Computed values

Q: What does optB88-vdW//rev-vdW-DF2 give for the reaction CHCHCHCHC* + O* → CCHCHCHC* + OH* on Ru(10-15) (remark: not checked against measurements)?
A: The reaction energy at infinite separation of the adsorbed species is -0.38 eV.

Task: estimate the r2SCAN+rVV10 result for the reaction O-H* + GeCl4 → O-GeCl3* + HCl on amorphous SiO2 with 4.1 OH per nm² (1.45 nm² cell) (remark: not checked against measurements; one patch of a glass that a learned potential made; the slab has a lower form).
Answer: reaction energy with the products still adsorbed, referenced to the separated reactants -0.23 eV, ΔE, separated reactants → separated products 0.15 eV and energy of desorption of the volatile product 0.38 eV

Task: estimate the optB88-vdW//rev-vdW-DF2 result for *BCl3 → *BCl2 + *Cl over Rh(211) (remark: not checked against measurements).
Answer: reaction energy at infinite separation of the adsorbed species -0.92 eV

Task: estimate the r2SCAN+rVV10 result for the reaction AlEt3 → AlEt2* + Et* (AlEt3 = triethylaluminium) on clean Cu(111) (0.88 nm² supercell) (remark: not checked against measurements).
Answer: reaction energy with the products still adsorbed, referenced to the separated reactants -1.42 eV